Calculated properties

[HSE06 hybrid DFT] CaAl2Se2S2 in P-4, No. 81: density = 2.963 g/cm3, average distance from each atom to its closest neighbor = 2.382 Å, cell parameter a = 6.380 Å, c = 8.705 Å, avg. NN distance at the Ca site (4 neighbors) = 2.871 Å
[r2SCAN meta-GGA] Ti3N2 in R-3c: density = 5.097 g/cm3, average distance from each atom to its closest neighbor = 2.069 Å, cell parameter a = 5.181 Å, c = 14.43 Å, avg. NN distance at the Ti site (4 neighbors) = 2.097 Å
[r2SCAN+rVV10] ZrMoSe2Te2 in P-3m1, No. 164: density = 6.668 g/cm3, average distance from each atom to its closest neighbor = 2.729 Å, cell parameter a = 3.660 Å, c = 12.89 Å, avg. NN distance at the Mo site (6 neighbors) = 2.596 Å
[DFT (PBEsol)] wurtzite ZnO in P6_3mc, No. 186: density = 5.697 g/cm3, average distance from each atom to its closest neighbor = 1.973 Å, cell parameter a = 3.238 Å, c = 5.225 Å, avg. NN distance at the Zn site (4 neighbors) = 1.975 Å; vs experiment: density 5.606 g/cm³ (zincite), a = 3.25, c = 5.21 Å
[HSE06 hybrid DFT] Li4Sn2S5O in Cm, No. 8: density = 3.069 g/cm3, average distance from each atom to its closest neighbor = 2.256 Å, cell parameter a = 6.593 Å, unit-cell edge length b = 11.78 Å, c = 6.591 Å, lattice angle β of the conventional cell = 111.0 deg
[rVV10] C3H5As3O8 in Cmc2_1, No. 36: density = 2.993 g/cm3, average distance from each atom to its closest neighbor = 1.410 Å, cell parameter a = 17.11 Å, unit-cell edge length b = 9.210 Å, c = 5.546 Å, avg. NN distance at the As site (2 neighbors) = 1.686 Å
[r2SCAN meta-GGA] BaAg2ZnSb in Imm2: density = 7.152 g/cm3, average distance from each atom to its closest neighbor = 2.843 Å, cell parameter a = 4.690 Å, unit-cell edge length b = 4.739 Å, c = 11.28 Å, avg. NN distance at the Sb site (4 neighbors) = 2.809 Å
[HSE06 hybrid DFT] In3GaAl3As7 in R3m, No. 160: density = 4.809 g/cm3, average distance from each atom to its closest neighbor = 2.499 Å, cell parameter a = 4.141 Å, c = 71.13 Å, avg. NN distance at the As site (4 neighbors) = 2.539 Å
[HSE06 hybrid DFT] Cs2Li4MoO6 in P-3m1, No. 164: density = 4.716 g/cm3, average distance from each atom to its closest neighbor = 2.129 Å, cell parameter a = 5.927 Å, c = 5.619 Å, avg. NN distance at the Mo site (6 neighbors) = 1.914 Å
[r2SCAN meta-GGA] Ta4Re3 in I4/mmm, No. 139: density = 18.48 g/cm3, average distance from each atom to its closest neighbor = 2.753 Å, cell parameter a = 3.195 Å, c = 22.58 Å, avg. NN distance at the Re site (8 neighbors) = 2.760 Å
[r2SCAN meta-GGA] Sc2SiO in R-3m, No. 166: density = 3.764 g/cm3, average distance from each atom to its closest neighbor = 2.377 Å, cell parameter a = 3.221 Å, c = 19.74 Å, avg. NN distance at the O site (6 neighbors) = 2.256 Å
[HSE06 hybrid DFT] AuInS2 in P42/m: density = 4.595 g/cm3, average distance from each atom to its closest neighbor = 2.351 Å, c = 6.781 Å, avg. NN distance at the In site (4 neighbors) = 2.506 Å
[r2SCAN meta-GGA] WNi2 in C2/m, No. 12: density = 13.69 g/cm3, average distance from each atom to its closest neighbor = 2.523 Å, cell parameter a = 8.335 Å, unit-cell edge length b = 3.493 Å, c = 5.322 Å, lattice angle β of the conventional cell = 109.4 deg
[r2SCAN meta-GGA] Co2Sn3 in R-3c: density = 8.217 g/cm3, average distance from each atom to its closest neighbor = 2.527 Å, cell parameter a = 6.187 Å, c = 17.33 Å, shortest Sn–X distance (X any atom) = 2.527 Å
[r2SCAN meta-GGA] Li2Pt2Ga in Immm, No. 71: density = 10.03 g/cm3, average distance from each atom to its closest neighbor = 2.538 Å, cell parameter a = 3.902 Å, unit-cell edge length b = 5.545 Å, c = 7.249 Å, avg. NN distance at the Li site (15 neighbors) = 3.009 Å
[r2SCAN meta-GGA] Cd3N2 in C2/m, No. 12: density = 7.926 g/cm3, average distance from each atom to its closest neighbor = 2.287 Å, cell parameter a = 15.22 Å, unit-cell edge length b = 3.492 Å, c = 8.817 Å, lattice angle β of the conventional cell = 101.6 deg; vs experiment: Cd3N2 (Ia-3): density 7.67 g/cm³
[rVV10] C2H6P10S2 in P-1, No. 2: density = 2.151 g/cm3, average distance from each atom to its closest neighbor = 1.716 Å, cell parameter a = 5.972 Å, unit-cell edge length b = 6.182 Å, c = 9.493 Å, average distance from the P site to its first coordination shell = 1.934 Å
[r2SCAN meta-GGA] MnGeN2 in P6_3/mmc, No. 194: density = 6.030 g/cm3, average distance from each atom to its closest neighbor = 1.913 Å, cell parameter a = 2.911 Å, c = 11.67 Å, avg. NN distance at the Ge site (2 neighbors) = 1.895 Å; vs experiment: MnGeN2 (MgGeN2 type, orthorhombic, Pna21): density 5.15 g/cm³ (hydrostatic displacement in CCl4)
[HSE06 hybrid DFT] Rb2LiSbF6 in Fm-3m, No. 225: density = 4.226 g/cm3, average distance from each atom to its closest neighbor = 2.326 Å, cell parameter a = 8.663 Å, avg. NN distance at the Sb site (6 neighbors) = 2.198 Å
[r2SCAN meta-GGA] Pd2Ge in P6_3/mmc, No. 194: density = 10.56 g/cm3, average distance from each atom to its closest neighbor = 2.591 Å, cell parameter a = 4.279 Å, c = 5.664 Å, average distance from the Pd site to its first coordination shell = 2.800 Å; vs experiment: Pd2Ge (Fe2P type, P-62m): density 10.69 g/cm³ (X-ray density)
[r2SCAN meta-GGA] Y3CoC4 in C2/m, No. 12: density = 5.371 g/cm3, average distance from each atom to its closest neighbor = 1.828 Å, cell parameter a = 16.10 Å, unit-cell edge length b = 3.577 Å, c = 4.062 Å, lattice angle β of the conventional cell = 99.02 deg
[r2SCAN+D3(BJ)] InSb3S3Te3 in Pm, No. 6: density = 5.516 g/cm3, average distance from each atom to its closest neighbor = 2.699 Å, cell parameter a = 7.034 Å, unit-cell edge length b = 4.065 Å, c = 10.37 Å, lattice angle β of the conventional cell = 103.2 deg
[DFT (PBEsol)] SrVF6 in Fm-3m, No. 225: density = 2.754 g/cm3, average distance from each atom to its closest neighbor = 1.911 Å, cell parameter a = 8.477 Å, avg. NN distance at the V site (6 neighbors) = 1.842 Å
[r2SCAN meta-GGA] Rb2Ag2HfSe4 in C222, No. 21: density = 5.360 g/cm3, average distance from each atom to its closest neighbor = 2.801 Å, cell parameter a = 6.255 Å, unit-cell edge length b = 14.01 Å, c = 6.229 Å, avg. NN distance at the Se site (3 neighbors) = 2.631 Å